scalar-relativistic r2SCAN predicts that an isolated N⁰–Zr⁰ atom pair (lowest electronic state found, spin-unrestricted) has a ⟨S²⟩ value at R = 1 Å of 0.75, a ⟨S²⟩ value at R = 1.1 Å of 0.75, a ⟨S²⟩ value at R = 1.2 Å of 0.75, a ⟨S²⟩ value at R = 1.3 Å of 0.75, a ⟨S²⟩ value at R = 1.4 Å of 0.75 and a ⟨S²⟩ value at R = 1.5 Å of 0.75.

scalar-relativistic r2SCAN gives an isolated Ar⁰–Tc⁰ atom pair (lowest electronic state found, spin-unrestricted) a ⟨S²⟩ value at R = 1.2 Å of 3.76, a ⟨S²⟩ value at R = 1.3 Å of 3.77, a ⟨S²⟩ value at R = 1.4 Å of 3.77, a ⟨S²⟩ value at R = 1.5 Å of 3.77, a ⟨S²⟩ value at R = 1.6 Å of 3.77 and a ⟨S²⟩ value at R = 1.8 Å of 3.77.

scalar-relativistic r2SCAN predicts that an isolated pair of neutral S and W atoms (lowest electronic state found, spin-unrestricted) has a ⟨S²⟩ value at R = 0.6 Å of 0.00, a ⟨S²⟩ value at R = 0.7 Å of 2.01, a ⟨S²⟩ value at R = 0.8 Å of 0.00, a ⟨S²⟩ value at R = 0.9 Å of 0.00, a ⟨S²⟩ value at R = 1 Å of 0.00 and a ⟨S²⟩ value at R = 1.1 Å of 0.00.

scalar-relativistic r2SCAN predicts that an isolated B⁰–Sn⁰ atom pair (lowest electronic state found, spin-unrestricted) has a ⟨S²⟩ value at R = 0.125 Å of 0.75, a ⟨S²⟩ value at R = 0.15 Å of 0.75, a ⟨S²⟩ value at R = 0.2 Å of 0.76, a ⟨S²⟩ value at R = 0.25 Å of 0.76, a ⟨S²⟩ value at R = 0.3 Å of 0.75 and a ⟨S²⟩ value at R = 0.35 Å of 0.75.

scalar-relativistic r2SCAN predicts that an isolated Co⁰–Ge⁰ atom pair (lowest electronic state found, spin-unrestricted) has a ⟨S²⟩ value at R = 0.6 Å of 0.76, a ⟨S²⟩ value at R = 0.7 Å of 3.76, a ⟨S²⟩ value at R = 0.8 Å of 3.75, a ⟨S²⟩ value at R = 0.9 Å of 3.76, a ⟨S²⟩ value at R = 1 Å of 3.76 and a ⟨S²⟩ value at R = 1.1 Å of 0.76.

scalar-relativistic r2SCAN predicts that an isolated Xe⁰–Hg⁰ atom pair (lowest electronic state found, spin-unrestricted) has a ⟨S²⟩ value at R = 1.5 Å of 0.00, a ⟨S²⟩ value at R = 1.6 Å of 0.00, a ⟨S²⟩ value at R = 1.8 Å of 0.00, a ⟨S²⟩ value at R = 2 Å of 0.00, a ⟨S²⟩ value at R = 2.2 Å of 0.00 and a ⟨S²⟩ value at R = 2.4 Å of 0.00.

scalar-relativistic r2SCAN gives an isolated F⁰–Zn⁰ atom pair (lowest electronic state found, spin-unrestricted) a ⟨S²⟩ value at R = 0.45 Å of 0.75, a ⟨S²⟩ value at R = 0.5 Å of 0.75, a ⟨S²⟩ value at R = 0.6 Å of 0.75, a ⟨S²⟩ value at R = 0.7 Å of 0.75, a ⟨S²⟩ value at R = 0.8 Å of 0.75 and a ⟨S²⟩ value at R = 0.9 Å of 0.75.

scalar-relativistic r2SCAN predicts that an isolated Nb⁰–Pd⁰ atom pair (lowest electronic state found, spin-unrestricted) has a ⟨S²⟩ value at R = 0.3 Å of 0.76, a ⟨S²⟩ value at R = 0.35 Å of 3.76, a ⟨S²⟩ value at R = 0.4 Å of 0.75, a ⟨S²⟩ value at R = 0.45 Å of 1.41, a ⟨S²⟩ value at R = 0.5 Å of 8.75 and a ⟨S²⟩ value at R = 0.6 Å of 8.75.

scalar-relativistic r2SCAN predicts that an isolated N⁰–Sn⁰ atom pair (lowest electronic state found, spin-unrestricted) has a ⟨S²⟩ value at R = 0.15 Å of 0.75, a ⟨S²⟩ value at R = 0.2 Å of 0.76, a ⟨S²⟩ value at R = 0.25 Å of 0.76, a ⟨S²⟩ value at R = 0.3 Å of 0.76, a ⟨S²⟩ value at R = 0.35 Å of 0.76 and a ⟨S²⟩ value at R = 0.4 Å of 0.76.

scalar-relativistic r2SCAN gives an isolated Na⁰–Tl⁰ atom pair (lowest electronic state found, spin-unrestricted) a ⟨S²⟩ value at R = 0.6 Å of 0.00, a ⟨S²⟩ value at R = 0.7 Å of 0.00, a ⟨S²⟩ value at R = 0.8 Å of 0.00, a ⟨S²⟩ value at R = 0.9 Å of 2.01, a ⟨S²⟩ value at R = 1 Å of 2.50 and a ⟨S²⟩ value at R = 1.1 Å of 2.04.

scalar-relativistic r2SCAN gives an isolated Li⁰–Nb⁰ atom pair (lowest electronic state found, spin-unrestricted) a ⟨S²⟩ value at R = 0.1 Å of 6.00, a ⟨S²⟩ value at R = 0.125 Å of 6.00, a ⟨S²⟩ value at R = 0.15 Å of 6.00, a ⟨S²⟩ value at R = 0.2 Å of 6.00, a ⟨S²⟩ value at R = 0.25 Å of 6.00 and a ⟨S²⟩ value at R = 0.3 Å of 2.00.

scalar-relativistic r2SCAN gives an isolated Ca⁰–I⁰ atom pair (lowest electronic state found, spin-unrestricted) a ⟨S²⟩ value at R = 0.6 Å of 0.76, a ⟨S²⟩ value at R = 0.7 Å of 0.76, a ⟨S²⟩ value at R = 0.8 Å of 0.75, a ⟨S²⟩ value at R = 0.9 Å of 0.75, a ⟨S²⟩ value at R = 1 Å of 0.75 and a ⟨S²⟩ value at R = 1.1 Å of 3.76.

scalar-relativistic r2SCAN predicts that a homonuclear pair of neutral beryllium atoms in isolation (lowest electronic state found, spin-unrestricted) has a ⟨S²⟩ value at R = 2 Å of 0.74 and a ⟨S²⟩ value at R = 2.2 Å of 0.68.

scalar-relativistic r2SCAN predicts that an isolated pair of neutral Rb and Cd atoms (lowest electronic state found, spin-unrestricted) has a ⟨S²⟩ value at R = 0.3 Å of 3.75, a ⟨S²⟩ value at R = 0.35 Å of 0.77, a ⟨S²⟩ value at R = 0.4 Å of 3.76, a ⟨S²⟩ value at R = 0.45 Å of 8.75, a ⟨S²⟩ value at R = 0.5 Å of 3.76 and a ⟨S²⟩ value at R = 0.6 Å of 3.76.

scalar-relativistic r2SCAN gives an isolated pair of neutral Ne and Re atoms (lowest electronic state found, spin-unrestricted) a ⟨S²⟩ value at R = 3.25 Å of 8.79.

scalar-relativistic r2SCAN predicts that an isolated pair of neutral Ne and Ge atoms (lowest electronic state found, spin-unrestricted) has a ⟨S²⟩ value at R = 0.15 Å of 0.00, a ⟨S²⟩ value at R = 0.2 Å of 0.00, a ⟨S²⟩ value at R = 0.25 Å of 2.01, a ⟨S²⟩ value at R = 0.3 Å of 2.01, a ⟨S²⟩ value at R = 0.35 Å of 2.00 and a ⟨S²⟩ value at R = 0.4 Å of 2.00.

scalar-relativistic r2SCAN gives an isolated pair of neutral Te and Pb atoms (lowest electronic state found, spin-unrestricted) a ⟨S²⟩ value at R = 0.4 Å of 6.01, a ⟨S²⟩ value at R = 0.45 Å of 2.01, a ⟨S²⟩ value at R = 0.5 Å of 0.00, a ⟨S²⟩ value at R = 0.6 Å of 6.01, a ⟨S²⟩ value at R = 0.7 Å of 2.00 and a ⟨S²⟩ value at R = 0.8 Å of 6.01.

scalar-relativistic r2SCAN gives an isolated H⁰–Mg⁰ atom pair (lowest electronic state found, spin-unrestricted) a ⟨S²⟩ value at R = 1.2 Å of 0.75, a ⟨S²⟩ value at R = 1.3 Å of 0.75 and a ⟨S²⟩ value at R = 1.4 Å of 0.75.

scalar-relativistic r2SCAN predicts that an isolated Ge⁰–Hf⁰ atom pair (lowest electronic state found, spin-unrestricted) has a ⟨S²⟩ value at R = 1.4 Å of 0.80, a ⟨S²⟩ value at R = 1.5 Å of 0.65, a ⟨S²⟩ value at R = 1.6 Å of 0.51, a ⟨S²⟩ value at R = 1.8 Å of 0.57, a ⟨S²⟩ value at R = 2 Å of 0.30 and a ⟨S²⟩ value at R = 2.2 Å of 0.00.

scalar-relativistic r2SCAN predicts that an isolated Ti⁰–Hf⁰ atom pair (lowest electronic state found, spin-unrestricted) has a ⟨S²⟩ value at R = 1.3 Å of 1.00, a ⟨S²⟩ value at R = 1.4 Å of 1.00, a ⟨S²⟩ value at R = 1.5 Å of 1.01, a ⟨S²⟩ value at R = 1.6 Å of 1.01, a ⟨S²⟩ value at R = 1.8 Å of 2.01 and a ⟨S²⟩ value at R = 2 Å of 2.02.

scalar-relativistic r2SCAN predicts that an isolated K⁰–W⁰ atom pair (lowest electronic state found, spin-unrestricted) has a ⟨S²⟩ value at R = 0.3 Å of 0.76, a ⟨S²⟩ value at R = 0.35 Å of 0.77, a ⟨S²⟩ value at R = 0.4 Å of 0.77, a ⟨S²⟩ value at R = 0.45 Å of 0.76, a ⟨S²⟩ value at R = 0.5 Å of 0.76 and a ⟨S²⟩ value at R = 0.6 Å of 0.76.

scalar-relativistic r2SCAN predicts that an isolated In⁰–I⁰ atom pair (lowest electronic state found, spin-unrestricted) has a ⟨S²⟩ value at R = 0.8 Å of 2.16, a ⟨S²⟩ value at R = 0.9 Å of 0.00, a ⟨S²⟩ value at R = 1 Å of 0.00, a ⟨S²⟩ value at R = 1.1 Å of 0.00, a ⟨S²⟩ value at R = 1.2 Å of 0.00 and a ⟨S²⟩ value at R = 1.3 Å of 0.00.

scalar-relativistic r2SCAN predicts that an isolated P⁰–Tl⁰ atom pair (lowest electronic state found, spin-unrestricted) has a ⟨S²⟩ value at R = 0.6 Å of 0.75, a ⟨S²⟩ value at R = 0.7 Å of 0.53, a ⟨S²⟩ value at R = 0.8 Å of 0.00, a ⟨S²⟩ value at R = 0.9 Å of 0.00, a ⟨S²⟩ value at R = 1 Å of 0.00 and a ⟨S²⟩ value at R = 1.1 Å of 0.00.

scalar-relativistic r2SCAN gives an isolated Rb⁰–Ru⁰ atom pair (lowest electronic state found, spin-unrestricted) a ⟨S²⟩ value at R = 0.7 Å of 0.75, a ⟨S²⟩ value at R = 0.8 Å of 0.75, a ⟨S²⟩ value at R = 0.9 Å of 0.75, a ⟨S²⟩ value at R = 1 Å of 0.75, a ⟨S²⟩ value at R = 1.1 Å of 0.75 and a ⟨S²⟩ value at R = 1.2 Å of 0.75.

scalar-relativistic r2SCAN predicts that an isolated pair of neutral N and Rb atoms (lowest electronic state found, spin-unrestricted) has a ⟨S²⟩ value at R = 0.45 Å of 2.00, a ⟨S²⟩ value at R = 0.5 Å of 0.00, a ⟨S²⟩ value at R = 0.6 Å of 0.00, a ⟨S²⟩ value at R = 0.7 Å of 0.00, a ⟨S²⟩ value at R = 0.8 Å of 0.00 and a ⟨S²⟩ value at R = 0.9 Å of 0.00.

scalar-relativistic r2SCAN predicts that an isolated Be⁰–O⁰ atom pair (lowest electronic state found, spin-unrestricted) has a ⟨S²⟩ value at R = 1.2 Å of 0.00.

scalar-relativistic r2SCAN gives an isolated He⁰–Os⁰ atom pair (lowest electronic state found, spin-unrestricted) a ⟨S²⟩ value at R = 0.8 Å of 1.00, a ⟨S²⟩ value at R = 0.9 Å of 1.00, a ⟨S²⟩ value at R = 1 Å of 1.00, a ⟨S²⟩ value at R = 1.1 Å of 1.00, a ⟨S²⟩ value at R = 1.2 Å of 1.00 and a ⟨S²⟩ value at R = 1.3 Å of 2.10.

scalar-relativistic r2SCAN predicts that an isolated O⁰–Ti⁰ atom pair (lowest electronic state found, spin-unrestricted) has a ⟨S²⟩ value at R = 0.125 Å of 0.00, a ⟨S²⟩ value at R = 0.15 Å of 0.00, a ⟨S²⟩ value at R = 0.2 Å of 0.00, a ⟨S²⟩ value at R = 0.25 Å of 0.00, a ⟨S²⟩ value at R = 0.3 Å of 0.00 and a ⟨S²⟩ value at R = 0.35 Å of 0.00.

scalar-relativistic r2SCAN gives an isolated Mg⁰–La⁰ atom pair (lowest electronic state found, spin-unrestricted) a ⟨S²⟩ value at R = 0.25 Å of 3.75, a ⟨S²⟩ value at R = 0.3 Å of 3.76, a ⟨S²⟩ value at R = 0.35 Å of 3.76, a ⟨S²⟩ value at R = 0.4 Å of 3.76, a ⟨S²⟩ value at R = 0.45 Å of 0.77 and a ⟨S²⟩ value at R = 0.5 Å of 0.77.

scalar-relativistic r2SCAN gives an isolated Te⁰–Tl⁰ atom pair (lowest electronic state found, spin-unrestricted) a ⟨S²⟩ value at R = 1.5 Å of 0.75, a ⟨S²⟩ value at R = 1.6 Å of 0.76, a ⟨S²⟩ value at R = 1.8 Å of 0.76, a ⟨S²⟩ value at R = 2 Å of 0.76, a ⟨S²⟩ value at R = 2.2 Å of 0.76 and a ⟨S²⟩ value at R = 2.4 Å of 0.76.

scalar-relativistic r2SCAN gives an isolated Si⁰–Tl⁰ atom pair (lowest electronic state found, spin-unrestricted) a ⟨S²⟩ value at R = 0.6 Å of 0.75, a ⟨S²⟩ value at R = 0.7 Å of 0.76, a ⟨S²⟩ value at R = 0.8 Å of 0.75, a ⟨S²⟩ value at R = 0.9 Å of 0.76, a ⟨S²⟩ value at R = 1 Å of 0.76 and a ⟨S²⟩ value at R = 1.1 Å of 0.76.

scalar-relativistic r2SCAN gives an isolated O⁰–In⁰ atom pair (lowest electronic state found, spin-unrestricted) a ⟨S²⟩ value at R = 1.1 Å of 0.75, a ⟨S²⟩ value at R = 1.2 Å of 0.75, a ⟨S²⟩ value at R = 1.3 Å of 0.76, a ⟨S²⟩ value at R = 1.4 Å of 0.76, a ⟨S²⟩ value at R = 1.5 Å of 0.76 and a ⟨S²⟩ value at R = 1.6 Å of 0.76.